DFT results

| Formula | Space group | Case | Method | Mean distance from Mg to 3 N neighbours (for the defect's Mg) [Å] | Net spin moment [μB] |
|---|---|---|---|---|---|
| beta-Si3N4 | P63/m | Mg on Si's site, charge -1, Cs symmetry | r2SCAN | 1.924 | 1 |